| Crystal | Symmetry | System | Theory | Result |
|---|---|---|---|---|
| Si3Te4 | R-3m | on the lattice of Ge3Te4 | optB86b-vdW | calculated energy band gap 0.0 eV |
| hexagonal V3Ag4 | P6/mmm | cell parameters taken from V3Pd4 | r2SCAN meta-GGA | density of states N(E) averaged over approximately EF ± 0.2 eV 0.789 states/eV per atom |